First-principles data

Task: estimate the LAK on r2SCAN geometries result for a Ga atom (bonded to 4 O at 1.80 to 1.89 Å) in amorphous ternary oxide containing indium and gallium in a mole ratio of 1 to 2 (defect-free, melt-quenched sample 5) (remark: such values missed their lab check; a learned potential made the glass).
Answer: quadrupole interaction constant C_Q of the ⁷¹Ga nucleus -17.6 MHz

Q: What does HSE06 on r2SCAN geometries give for an O atom (bonded to 3 In; to 4 In without the defect; 2.21 Å from the defect) at an O vacancy (charge +2; the missing O was bonded to 4 In; nearest metals In at 2.3 Å, In at 2.7 Å, In at 2.7 Å, In at 2.9 Å and In at 3.5 Å) in amorphous ternary oxide containing indium and zinc in a mole ratio of 5 to 1 (remark: such values missed their lab check; a learned potential made the glass; includes a lasting rearrangement of the glass)?
A: The electric quadrupole coupling constant C_Q of the O-17 nucleus is 4.32 MHz.

Task: estimate the rev-vdW-DF2 result for the reaction Mo((CH3)3CN)2(N(CH3)2)2* → Mo((CH3)3CN)(N(CH3)2)2* + (CH3)3CN* on Mo/Si-terminated tetragonal MoSi2(110) (remark: this method missed its lab check).
Answer: barrier height from the adsorbed reactant to the transition state 0.50 eV and saddle-point energy with respect to the gaseous reactant -2.69 eV

Q: What does optB88-vdW//rev-vdW-DF2 give for the reaction Co(CO)4* → Co(CO)3* + CO* on Co/Si-terminated CoSi(100) precovered with 5.1 CH3 per nm² (1.17 nm² cell) (remark: the same calculation in rev-vdW-DF2 missed its lab check on clean surfaces' barriers; the barrier may be too low, as DFT didn't follow the whole path; no saddle was found on the path; the clean surface's value is doubtful)?
A: The coverage-induced shift of the proposed path's energy maximum (vs. clean surface, gas-phase reference) is 0.42 eV.

Task: estimate the HSE06-D3(BJ)//r2SCAN+rVV10 result for the reaction N-H* + YCp3 → N-Y(C5H5)2* + CpH (first ligand exchange) on β-Si3N4(0001) with NH2 at 6.0 × 10¹⁴ cm⁻² and NH at 6.0 × 10¹⁴ cm⁻² (lateral cell size 1.50 nm²) (remark: not checked against measurements).
Answer: energy change on reactant adsorption (adsorbed minus separated) -1.15 eV, net energy change from isolated reactants to isolated products 0.47 eV, E(separated products) − E(separated reactants) at the best site found 0.23 eV, energy of reaction with all products still adsorbed, relative to the isolated reactants -0.13 eV and E_des of the gas-phase product 0.61 eV

Task: estimate the r2SCAN+rVV10 result for zinc blende AlN co-doped with 8.33% Li and 16.7% Ti on the cation sites (stress-free, Al36Ti8Li4N48 SQS supercell, one configuration).
Answer: cell volume normalised by the number of cation sites 21.56 Å3

Q: What does r²SCAN give for an O atom (bonded to 2 In and 1 Zn; 3.37 Å from the defect) at an O vacancy with one H 4.6 Å away (charge -1; as H on metal; the missing O was bonded to 3 In and 1 Zn; the metals nearest to the vacant site are In at 1.7 Å, In at 2.3 Å, In at 2.5 Å, In at 2.5 Å and Zn at 3.5 Å) in amorphous ternary oxide containing indium and zinc in a mole ratio of 1 to 1 (remark: not checked against measurements; a learned potential made the glass; it may ionize in a larger cell; metals trap two of the electrons, and in HSE06 such forms are almost never as stable as charge +1; without the cell's charged background, about 0.2 eV higher per unit of positive charge; with the core hole its sign may differ)?
A: The initial-state O 1s core-level shift (CLS) from the mean O binding energy in the defect-free film is 0.12 eV and the change in the atom's initial-state O 1s binding energy on introducing the defect is -0.18 eV.

Q: What does PBEsol on HSE06 geometries give for Re on C's site in C (Fd-3m) (charge 0, spin 1/2, about D2d symmetry)?
A: The total carbon spin population is 0.34 electrons and the total rhenium spin population is 0.67 electrons.

Task: estimate the binary-encounter-Bethe (BEB) theory on G0W0 levels//ωB97X-D3(BJ) result for gaseous SiH2(AsH3) (name: (arsine)dihydridosilicon) (remark: not checked against measurements).
Answer: total cross section for ionization by electron impact at 70 eV 10.5 Å², total cross section for ionization by electron impact at 100 eV 9.50 Å², total cross section for ionization by electron impact at 200 eV 6.81 Å², total cross section for ionization by electron impact at 500 eV 3.70 Å² and total cross section for ionization by electron impact at 1000 eV 2.17 Å²

Task: estimate the r²SCAN result for an O atom (bonded to 1 In and 3 Zn; 3.32 Å from the defect) at an O vacancy (charge +2; the missing O was bonded to 2 In and 2 Zn; nearest metals Zn at 1.8 Å, In at 2.3 Å, In at 2.3 Å, Zn at 2.8 Å and Ga at 3.3 Å) in amorphous In-Ga-Zn-O (In:Ga:Zn = 1:1:2) (remark: such values missed their lab check; a learned potential made the glass).
Answer: electric quadrupole coupling constant C_Q of the O-17 nucleus 1.25 MHz and η (EFG) 0.50

Task: estimate the TASK on r2SCAN geometries result for 4H-SiC:Tl (P63mc, [Tl] = 3.0×10²¹ cm⁻³, 6.25% of C sites) (charge-neutral periodic doping, hexagonal site bonded to 4 silicon atoms, cell fixed to the undoped r2SCAN lattice, dopant site symmetry 3m, no spin-orbit interaction) (remark: not checked against measurements; the structure may be peculiar to so small a cell; another form is close in energy, and other methods may prefer it).
Answer: calculated second in-gap impurity band from the bottom, centroid E − E_VBM 1.87 eV, calculated bottom of impurity band 2 in the band gap, counted from lowest, above the valence-band edge 1.47 eV, calculated E_top(second-lowest impurity band, in gap) − E_VBM 2.17 eV, occupation of the second-lowest in-gap impurity band 100 %, on-site Tl contribution to the second-lowest impurity band in the forbidden gap 32 % and weight on atoms neighboring Tl of the second-lowest impurity band in the band gap 24 %

Q: What does r2SCAN+rVV10 give for initially bare Ru(10-10), after adsorbing 2.2 N per nm² (0.92 nm² cell) (remark: from a provisional projection; r2SCAN+rVV10's magnetism here may be an artefact)?
A: The bond-averaged N-Ru ICOHP for added N atoms with Ru coordination number 3 is -4.96 eV and the ICOBI_avg (N–Ru) for added N with 3 N–Ru bonds is 0.76.

Task: estimate the HSE06 ΔSCF on HSE06+D3(BJ) geometries result for a Se atom (bonded to 3 W at 2.49 to 2.52 Å; 3.0 Å from the defect's centre; 1.7 Å into the monolayer WSe2 from the interface) at an O dangling bond (backed by two Hf) with Cl in place of the O (charge 0; 0.9 Å into the amorphous HfO2 from the interface) in a stack of a-HfO2/1L-WSe2 heterostructure (remark: atoms' shifts narrowly missed their lab check; one small model of the interface).
Answer: ΔBE Se 3d vs. the mean reference line in pristine monolayer WSe2 -0.17 eV

Q: What does DD-PBE0 on HSE06 geometries give for Si on La's site next to Sr on La's site in hexagonal La2O3 (P-3m1) (charge +1, spin 1/2, about C1 symmetry, nucleus: Si with 4 O at 1.65 to 1.67 Å, part of the defect, 3.4 Å from the atom with the most spin) (remark: a lower, rearranged state exists; the isotropic part lacks core polarization)?
A: The ²⁹Si Fermi contact term is 2.76 MHz and the anisotropic part b of the silicon-29 hyperfine interaction (where A∥ = a + 2b) is -0.43 MHz.

Task: estimate the r2SCAN+rVV10//rev-vdW-DF2 result for SiH3CH3(ads) → SiH2CH3(ads) + H(ads) on WSi2(112) (tetragonal, Si termination, Br precoverage 6.4 nm⁻²) (lateral cell area: 1.24 nm²) (remark: the same calculation in rev-vdW-DF2 missed its lab check on clean surfaces' barriers; the layer has a lower arrangement that the search missed; the surface itself rearranges).
Answer: saddle-point energy with respect to the gaseous reactant 0.44 eV

Task: estimate the r2SCAN+rVV10 + SOC result for Ga_Sn paired with an adjacent V_S in unsupported monolayer 1T-SnS2 (remark: such values missed their lab check).
Answer: transition level ε(0/-) measured from the VBM 1.81 eV, transition level ε(0/-) measured down from the CBM 0.14 eV and Fermi-level position of the 0/-1 charge-state transition, with the vacuum level as zero -5.30 eV

Q: What does r2SCAN ΔSCF on r2SCAN+rVV10 geometries give for a surface O atom (bonded to H and Si, and to Ru of the adsorbate; 0.1 Å above the adsorbate-free surface's top heavy atom) beside the adsorbed product of the step O-Ru(EtCp)* + H2O + H2O → O-Ru(OH)* + EtCpH + H2O (earlier: Ru(EtCp)(dmpd) binds at O-H and loses dmpd as Hdmpd; dmpd = 2,4-dimethylpentadienyl) on SiO2(101) (α-cristobalite, single SiOH: 4.9 nm⁻²) (surface coverage 0.61 nm⁻²) (remark: its lab check passed, but had no case like this; the product may have lower forms)?
A: The O 1s core ionization energy (relative to the vacuum level of the surface with no adsorbate, calibrated using one experimental peak) is 539.22 eV, the O 1s chemical shift referenced to the substrate's own O 1s line is 1.25 eV, the O 1s CLS in the initial-state approximation, relative to the substrate peak is 0.98 eV and the O 1s final-state shift vs. the substrate line is 0.27 eV.

Task: estimate the GGA-PBEsol result for the band of the O-H stretch of OH bonded to Si (one mode per cell) at the reacting site after the step O-H* + O-MoO2Cl* → (O)2MoO2* + HCl (earlier: MoO2Cl2 binds at O-H and loses Cl as HCl) on OH/H-terminated Si(100)-(2×1) (one of each per dimer, all OH on the same side of the dimer row) (A_cell = 1.2 nm²) (remark: the product may have lower forms).
Answer: harm. freq. 3695 cm^-1

Q: What does transition-state theory on r2SCAN+rVV10 give for the reaction W(CO)6 → W(CO)5* + CO (neutral ligand's displacement) on hydroxylated m-HfO2(-111) with 2.3 terminal and 2.3 bridging OH groups per nm² (lateral cell area of 1.31 nm²) (remark: not checked against measurements; the barrier may be largely the molecule's release from another site)?
A: The log10 of the gas-surface reaction rate in s⁻¹ per free site at a reactant gas pressure of 1 Torr and 100 °C is -6.1, the log10 of the gas-surface reaction rate in s⁻¹ per free site at a reactant gas pressure of 1 Torr and 200 °C is -4.8, the log10 of the gas-surface reaction rate in s⁻¹ per free site at a reactant gas pressure of 1 Torr and 300 °C is -4.0 and the log10 of the gas-surface reaction rate in s⁻¹ per free site at a reactant gas pressure of 1 Torr and 400 °C is -3.3.

Task: estimate the r2SCAN+rVV10 result for perovskite SrHfO3 with 1 C for Hf in 8 formula units (stress-free, space group P1) (remark: not checked against measurements).
Answer: maximum displacement d_max of O from its ideal site 0.73 Å

Task: estimate the r2SCAN-D4//ωB97X-D3(BJ) result for the gas-phase reaction Ti(NH2)3I + NH3 → Ti(NH2)4 + HI (remark: the same calculation in ωB97M-V missed its lab check on transition metals' reaction enthalpies).
Answer: heat of reaction ΔH at 298 K 97.1 kJ mol⁻¹

Q: What does r2SCAN with half a core hole give for an O atom (of a hydroxyl; neighbours Zn at 1.98 Å (which has 4 O), Zn at 2.00 Å (4 O), In at 2.20 Å (5 O); H at 1.007 Å; 1.01 Å from the defect) at interstitial H (charge +1; as a hydroxyl; nearest metals Zn at 2.4 Å, Zn at 2.4 Å, In at 2.6 Å, Ga at 2.7 Å and In at 2.9 Å) in amorphous In-Ga-Zn-O (In:Ga:Zn = 5:1:6) (1 eV broadening, energies calibrated against the measured ZnO peak) (remark: not checked against measurements; a learned potential made the glass)?
A: The O K-edge XAS peak cross-section (1st of 2 peaks) is 1.18 Mb and the O K-edge XAS peak cross-section (peak 2 of 2) is 1.33 Mb.

Task: estimate the PBE0-D3(BJ)/SMD//B3LYP-D4 with no outer waters and a literature proton hydration energy result for the aqueous equilibrium [Sr(C2H6O7P2)(H2O)5] + 2 H2O ⇌ [Sr(C2H5O7P2)(H2O)7]⁻ + H⁺ (ligand, in any protonation state: 1-hydroxyethane-1,1-diphosphonate) (remark: the same calculation in ωB97M-V/SMD missed its lab check; the method's mean absolute error on like measurements is 4.1 log units).
Answer: acid dissociation constant (pKa) at 25 °C 11.4

Task: estimate the r²SCAN result for O-deficient site (V_O) with 2 F added, close to the a-HfO2/a-SiO2 interface (d_int = 2.0 Å (in a-HfO2, from interface #1)) (remark: one site in one model; not checked against measurements).
Answer: Eb (positive = bound) vs. 2 isolated interstitial F atoms 4.7 Å into a-HfO2, EF at the CBM of a-HfO2 -1.22 eV

Q: What does RPBE on r2SCAN geometries give for an Y atom occupying an W site in amorphous W50Si20N30 (arithmetic mean over sites) (remark: not checked against measurements; a learned potential made the glass; some hops end in hardly any well; only 2 sites gave a value; sites were chosen for an easy hop of the host's atom)?
A: The vacancy-mediated migration barrier into an adjacent W vacancy is 0.93 eV.

Task: estimate the G0W0@ωB97X-D3(BJ)//ωB97X-D3(BJ) result for gaseous YCl3(PMe3) (name: trichloro(trimethylphosphine)yttrium) (remark: not checked against measurements).
Answer: ionization energy of occupied level 7, counted from the highest, degenerate levels grouped 14.7 eV, ionization energy of occupied level 8, counted from the highest, degenerate levels grouped 15.2 eV, ionization energy of occupied level 9, counted from the highest, degenerate levels grouped 15.8 eV, ionization energy of occupied level 10, counted from the highest, degenerate levels grouped 16.2 eV, ionization energy of occupied level 11, counted from the highest, degenerate levels grouped 18.8 eV and ionization energy of occupied level 12, counted from the highest, degenerate levels grouped 23.3 eV

Task: estimate the RPBE result for Cu substituting for Ni at the Σ5 (210)[001] symmetric tilt grain boundary in NiAl with the CsCl structure (areal solute density 1/0.73 nm⁻²) (remark: not checked against measurements).
Answer: segregation energy at the most stable site, relative to a substitutional site in bulk NiAl (negative = favorable segregation) -0.27 eV

Task: estimate the PBEsol + non-self-consistent spin-orbit coupling on rescaled r2SCAN geometries result for a free-standing 0.73 nm thick (100) film of PtAl (P213) (6 atomic layers, both faces Al/Pt-terminated and cut 0.92 Å above the next Al/Pt layer, with 4.2 Cl atoms/nm² adsorbed in an ordered layer on the top face, 300 K, current along the less conductive in-plane <100> axis) (remark: not checked against measurements).
Answer: width-normalized ballistic conductance at ΔEF = -0.2 eV 3.56 G₀/nm, width-normalized ballistic conductance at ΔEF = -0.1 eV 3.11 G₀/nm, width-normalized ballistic conductance at ΔEF = +0.1 eV 3.45 G₀/nm and width-normalized ballistic conductance at ΔEF = +0.2 eV 3.61 G₀/nm

Q: What does r2SCAN+rVV10 give for the ligand transfer O* + BF3 → O-BF2* + F*, which hands F to a top Zr atom (originally bonded to 6 O) on uncovered monoclinic ZrO2 (-111) (A = 1.33 nm² per surface cell) (remark: the ligand ends on another atom)?
A: The F-Zr distance in the product between the atoms that were meant to bond is 3.83 Å and the equilibrium length of the newly formed B-O bond in the optimized product structure is 1.33 Å.

Q: What does rev-vdW-DF2 give for the band of the antisymmetric Si-C stretch of CH3 bonded to Si (mixed with the rock of CH3 bonded to Si; the lower in wavenumber of 2 such; one mode per cell) at the reacting site after the step SiMe3(NMe2) → SiMe3* + NMe2* on clean GaN(10-10) (A_cell = 1.0 nm²) (remark: the product may have lower forms)?
A: The mean internuclear distance r of the bonds taking part in the stretch is 1.892 Å.

Q: What does r2SCAN+rVV10 give for Sr,Ta co-doped antipolar orthorhombic Pbca ZrO2 with 3.12% Sr and 6.25% Ta on the cation sites (stress-free, Zr29Ta2SrO64 SQS supercell, one configuration)?
A: The effective coordination number of Ta is 6.7, the mean bond distance of Ta to its bonded neighbours is 2.050 Å, the effective coordination number of Zr is 6.8, the mean bond distance of Zr to its bonded neighbours is 2.149 Å, the effective coordination number of Sr is 6.9 and the mean bond distance of Sr to its bonded neighbours is 2.392 Å.

Task: estimate the r²SCAN result for an In atom (bonded to 6 O; 2.76 Å from the defect) at interstitial H (charge -1; as a hydroxyl; nearest metals Ga at 2.7 Å, Ga at 2.7 Å, In at 2.8 Å, In at 2.8 Å and Ga at 3.2 Å) in amorphous ternary oxide containing indium and gallium in a mole ratio of 3 to 1 (remark: such values missed their lab check, which had only other elements; a learned potential made the glass; metals trap two of the electrons, and in HSE06 such forms are almost never as stable as charge +1; includes a lasting rearrangement of the glass).
Answer: C_Q (e²qQ/h) of ¹¹⁵In -196 MHz and η (EFG) 0.32